As on the Zr site (AsZr) in baddeleyite (ZrO2) (charge -2, spin 1/2, about C1 symmetry, nucleus: Zr with 7 O at 2.06 to 2.28 Å, 3.16 Å from the atom with the most spin) was studied in r²SCAN on HSE06 geometries (remark: this charge is never the stable one), where its quadrupolar coupling constant of ⁹¹Zr equals -21.4 MHz and its spin density integrated over the atom's Voronoi cell equals 0.015 electrons. Within rev-vdW-DF2, NH3* dissociation to NH2* + H* on the (110) face of the γ phase of TiAl, Al-terminated (remark: this method missed its lab check) is found to have an activation energy from the adsorbed reactant of 0.91 eV and a TS energy vs. gas-phase reactant of 0.04 eV. Ru(0001) under 1.5% of biaxial tension was studied in RPBE, where its work function φ equals 4.78 eV. F on O's site in HfSiO4 [I41/amd] (charge 0, spin 1/2, about Cs symmetry, nucleus: F with 2 Hf at 2.09 to 2.24 Å and 1 O at 2.39 Å, part of the defect, 2.56 Å from the atom with the most spin) was studied in PBEsol on HSE06 geometries (remark: this charge is never the stable one), where its spin density integrated over the atom's Voronoi cell equals 0.000 electrons. nitrogen incorporated in place of oxygen in an amorphous oxide of In, Ga and Zn in the atomic ratio 3:1:2 (O site coordinated by one Ga (1.85 Å), two Zn (2.02, 2.05 Å) and one In (2.11 Å) in the pristine host) was studied in HISS (remark: a learned potential made the glass; not checked against measurements, and a related check on crystals missed; a single hole may be bound too weakly; one site in one model; includes a lasting rearrangement of the glass), where its effective two-electron correlation energy (U_eff) equals -0.33 eV. Within CCSD(T)//ωB97X-D3(BJ), dissociative electron attachment to gas-phase VO(NH2)3 producing VO(NH2)2⁻ and NH2 (remark: not checked against measurements; some of this molecule's thresholds have a large triples correction) is found to have a thermodynamic threshold (T = 0 K) of 2.60 eV. Within r²SCAN+rVV10, Al0.75Sc0.25N, layered hexagonal, buckling suppressed by constraint, Ga dopant on 8.33% of cation sites (epitaxial constraint: wurtzite-phase (0001), biaxial strain -2%, single quasirandom configuration, Al32Sc12Ga4N48) is found to have a mean Al charge state from Bader partitioning, positive for electron loss of 2.52 e, a mean Ga charge state from Bader partitioning, positive for electron loss of 1.70 e, a mean Sc charge state from Bader partitioning, positive for electron loss of 1.84 e and a mean N charge state from Bader partitioning, positive for electron loss of -2.28 e. Within r²SCAN+rVV10//rev-vdW-DF2, NH2NH on O-precovered Mo(110) (8.0 O/nm²) (A = 1.12 nm²) (remark: the same calculation in rev-vdW-DF2 missed its lab check on clean surfaces) is found to have a formation energy ΔEf with respect to gaseous NH3 and H2 of -0.13 eV and a ΔE_ads relative to the clean surface (positive = weaker adsorption) of 0.22 eV. an extra Ru atom in amorphous sp²-bonded BN (charge +1, mean over cells) was studied in r²SCAN+rVV10 on r²SCAN geometries (remark: not checked against measurements; the glass is a bond-switching model; an electronic state is unsure; a saddle is unconfirmed), where its effective migration barrier over 10 Å, measured from the lowest site equals 2.04 eV. Within PBE0-D3(BJ)//ωB97X-D3(BJ), the gas-phase dissociative ionization e⁻ + Et2O → OEt⁺ (rearranged) + C2H5 + 2 e⁻ (parent molecule: diethyl ether) is found to have a thermodynamic threshold (T = 0 K) of 9.77 eV. the gas-phase dissociation Pt(MeCp)Me2⁻ → Pt(MeCp)Me + CH3⁻ was studied in ωB97M-V//ωB97X-D3(BJ) (remark: not checked against measurements; a ground state's spin is unsure), where its E_diss at 0 K equals 4.11 eV. A Ga atom (bonded to 4 O; 3.98 Å from the defect) at an O vacancy (charge 0; the missing O was bonded to 3 Ga; nearest metals Ga at 1.5 Å, Ga at 1.7 Å, Ga at 2.2 Å, Ga at 3.3 Å and Ga at 3.5 Å) in amorphous Ga2O3 was studied in LAK on r²SCAN geometries (remark: such values missed their lab check; a learned potential made the glass), where its NQCC C_Q for Ga-71 equals 23.3 MHz.